Simulation summary

Calculations on NbTi2TaSi4 (Pmmm) (at p = 16 GPa) with DFT-PBEsol yield a lattice constant a of 3.465 Å, a b-axis length of 4.267 Å, a cell length c of 7.394 Å, a calculated density of 7.321 g/cm3, a mean nearest-neighbour distance of 2.512 Å and an avg. NN distance at the Nb site (12 neighbors) of 2.729 Å. Calculations on Ga3PAs2 (Imm2) with SevenNet-0 (machine-learned potential) yield a volume per atom of 23 A^3/atom. Calculations on AgAuCo2In8 (P422) with DFT-PBE yield an electron spin polarization in an energy window around E_F of -18.45 % and a max. atomic spin moment m_s of 0.472 μB. With rev-vdW-DF2, we obtain for Cd6S5Se (P-4m2) a volume per atom of 26 A^3/atom. Calculations on ZnSiO3 (Ibam) with DFT-PBE yield a theoretical band gap E_g of 3.5 eV. With DFT-PBE, we obtain for β-Ge3N4 (P6_3/m) (biaxially strained by -1% in the (0001) plane) (remark: doubtful) a hole conductivity effective mass (directional harmonic mean) of 1.686 m₀ and a strain-induced change in total energy of 3.619 meV per atom. With DFT (r2SCAN), we obtain for HfMoSi2 (Pmm2) a calculated density of 8.556 g/cm3, a mean nearest-neighbour distance of 2.632 Å, a lattice constant a of 3.203 Å, a b-axis length of 4.072 Å, a cell length c of 4.919 Å and an avg. NN distance at the Hf site (12 neighbors) of 2.893 Å. With MACE-MPA-0 (machine-learned potential), we obtain for ZrTa2Si3 (P-3m1) a K_0 of 126 GPa. Calculations on WSb2 (Fdd2) with SevenNet-0 (machine-learned potential) yield a volume per atom of 23 A^3/atom. With DFT-PBE, we obtain for SrEu3O4 (Pm-3m) a lattice constant a of 5.097 Å, a calculated density of 7.617 g/cm3 and a mean nearest-neighbour distance of 2.549 Å. With DFT-PBE, we obtain for SnGe2SiO8 (Pmmm) a hole conductivity effective mass (directional harmonic mean) of 1.548 m₀, a Hill shear modulus of 115.4 GPa and an E_Hill of 291.6 GPa. Calculations on CaF2-type NiSi2 with revPBE yield a density of states N(E) averaged over approximately E_F ± 0.2 eV of 0.305 states/eV per atom and an avg. Fermi velocity v_F of 6.905 10⁵ m/s. Calculations on FeZrN2Cl (F222) with vdW-DF-C09 (remark: doubtful) yield a density of states N(E) averaged over approximately E_F ± 0.4 eV of 0.450 states/eV per atom. With DFT-PBEsol, we obtain for TiVSi (R3m) a theoretical band gap E_g of 0.0 eV. Calculations on LiBiZr2O6 (C2/m) with DFT-PBEsol (remark: doubtful) yield an electron band mass of 0.78 m₀. Calculations on V2CN (P-3m1) (under uniaxial strain of -2% in the [0001] direction) with DFT-PBEsol yield a volume per atom of 9 A^3/atom. Calculations on Cu3V2Sb4 (P6_3/mmc) with SevenNet-0 (machine-learned potential) yield a volume per atom of 19 A^3/atom. With HSE06@PBE, we obtain for ZrCl4 (P2/c) (-1.2% biaxial strain in the (001) plane) a theoretical band gap E_g of 5.1 eV. With DFT-PBE, we obtain for Mg2CdZn3O6 (P3m1) (+1% biaxial strain in the (0001) plane) an electron band mass of 0.21 m₀. Calculations on TaSiC2 (P6_3mc) with LAK (remark: doubtful: it includes the strain energy of another functional's geometry) yield a formation energy of 0.0 eV/atom. Calculations on Hf2NP (R-3m) with RPBE yield a formation energy of -1.3 eV/atom. With DFT-PBEsol, we obtain for Mg3Zn3Al4N8 (C2) (-3% uniaxial strain along [010]) (remark: doubtful) a hole conductivity effective mass (directional harmonic mean) of 1.150 m₀. Calculations on a two-dimensional crystal of AgBiCl4 with DFT-PBE yield an electron affinity of 4.5 eV. With SevenNet-0+D3(BJ) (machine-learned potential), we obtain for In2Ga5N7 (I-4m2) (biaxially strained by +1.6% in the (001) plane) a strain-induced change in total energy of 3.589 meV per atom and a direction-averaged in-plane stress σ_ip (positive for tension) of 2.814 GPa. Calculations on InVSe4 (P2/m) (+4.5% shear strain between [001] and [010]) with PBE+D3(BJ) yield a density of states N(E) averaged over approximately E_F ± 0.2 eV of 0.551 states/eV per atom, an electron spin polarization in an energy window around E_F of 28.91 %, a max. atomic spin moment m_s of 0.604 μB, a strain-induced change in total energy of 3.818 meV per atom and a shearing stress (τ) of 1.210 GPa. Calculations on InFeO3 (R-3) with SevenNet-0 (machine-learned potential) yield a Hill shear modulus of 60.76 GPa, an E_Hill of 162.7 GPa, a VRH Poisson's ratio of 0.339, an aggregate compressional wave velocity V_P of 6.396 km s⁻¹, a polycrystalline shear wave velocity of 3.160 km s⁻¹ and a θ_D from elastic constants of 462.2 K. With SevenNet-0 (machine-learned potential), we obtain for Na2GaBC2 (P-6m2) a minimum optical phonon frequency ω_min at the Γ point (imaginary modes negative) of -183.4 1/cm. Calculations on MgZnSe2 (R-3m) (at 1 GPa) with DFT-PBE (remark: without LO-TO splitting) yield a highest-frequency Γ mode without LO–TO splitting of 264 1/cm. Calculations on wurtzite InP (at p = 1.5 GPa) with GFN1-xTB (tight binding) yield a minimum optical phonon frequency ω_min at the Γ point (imaginary modes negative) of 43.18 1/cm. With rSCAN, we obtain for TaNbC (P3m1) (under uniaxial strain of +2% in the [1-100] direction) a density of states N(E) averaged over approximately E_F ± 0.2 eV of 0.255 states/eV per atom and an avg. Fermi velocity v_F of 3.570 10⁵ m/s. Calculations on Tb2Mn14Ga3C2 (P-1) with DFT-PBE yield a lattice constant a of 6.507 Å, a b-axis length of 6.573 Å and a cell length c of 6.586 Å. Calculations on Tl2CO3 (C2/m) (biaxially strained by +1.5% in the (010) plane) with SevenNet-0 (machine-learned potential) (remark: doubtful: it relaxed to a cell whose proportions differ from the given one's by over 8%) yield a volume per atom of 19 A^3/atom.